Simulation summary

- ordered PtSi0.75Ge0.25 (space group Pm), -2% [001] uniaxial strain: r2SCAN lowest ω_opt(Γ) (< 0 if imaginary) -30.28 1/cm
- NbMnRuIr (space group F-43m), -0.5% biaxial strain in the (111) plane: PET-OMat-S (machine-learned potential) lowest ω_opt(Γ) (< 0 if imaginary) 159.8 1/cm
- Cu1 Ta5 (space group Cmmm): PET-OMat-S (machine-learned potential) lowest ω_opt(Γ) (< 0 if imaginary) 75.14 1/cm
- As1 Se3 Tl3 (space group R3m): r2SCAN lowest ω_opt(Γ) (< 0 if imaginary) 18.97 1/cm
- Ca2 Sn1 Te3 (space group P-3m1): r2SCAN lowest ω_opt(Γ) (< 0 if imaginary) 50.49 1/cm, directionally averaged lattice thermal conductivity κ_L at 300 K 2.010 W/m·K, κ_L perpendicular to c at 300 K 2.019 W/m·K, c-axis lattice thermal conductivity at 300 K 1.992 W/m·K, isotopically pure lattice thermal conductivity κ_pure at 300 K, averaged over x, y and z 2.042 W/m·K
- TaNi2Ga (space group Fm-3m): LDA lowest ω_opt(Γ) (< 0 if imaginary) 140.3 1/cm
- N2 Si1 Zn1 (space group R-3m), under 6 GPa: PBEsol lowest ω_opt(Γ) (< 0 if imaginary) 110.5 1/cm, directionally averaged lattice thermal conductivity κ_L at 300 K 16.08 W/m·K, κ_L perpendicular to c at 300 K 20.19 W/m·K, isotopically pure lattice thermal conductivity κ_pure at 300 K, averaged over x, y and z 16.58 W/m·K
- ordered SnS1.5Se0.5 (space group C2/m): r²SCAN+D3(BJ) lowest ω_opt(Γ) (< 0 if imaginary) 44.49 1/cm
- ordered Mg1.75Zn0.25Sn (space group P-43m), keeping the Mg7ZnGe4 lattice: HSE06 lowest ω_opt(Γ) (< 0 if imaginary) 47.58 1/cm
- Hf1 Mo3 Nb1 (space group R3m): HSE06 lowest ω_opt(Γ) (< 0 if imaginary) 156.8 1/cm
- ordered ScTe0.5Se1.5 (space group P1): PET-OMat-S (machine-learned potential) lowest ω_opt(Γ) (< 0 if imaginary) 46.05 1/cm
- HfAu4Al (space group Cmmm): PBEsol lowest ω_opt(Γ) (< 0 if imaginary) 28.64 1/cm, electron-phonon coupling constant λ 0.199, mean free path of electrons at 300 K 22.38 nm
- O6 Sc1 Y3 (space group R-3): PBEsol lowest ω_opt(Γ) (< 0 if imaginary) 105.4 1/cm, average ε_∞ 4.194, directionally averaged long-wavelength refractive index 2.048, optical birefringence (extraordinary minus ordinary) -0.022
- Cd2 K2 O1 Se2 (space group C2/m), under biaxial strain of +3% in the (010) plane, other dimensions fixed: SevenNet-0 (machine-learned potential) lowest ω_opt(Γ) (< 0 if imaginary) 57.88 1/cm
- ordered In0.4Al0.6N (space group I-4m2), keeping the In2Ga3N5 lattice: PET-OMat-S+D3(BJ) (machine-learned potential) lowest ω_opt(Γ) (< 0 if imaginary) 89.89 1/cm
- Ca1 I1 N1 Sr1 (space group P-6m2): PBEsol+D3(BJ) lowest ω_opt(Γ) (< 0 if imaginary) 54.81 1/cm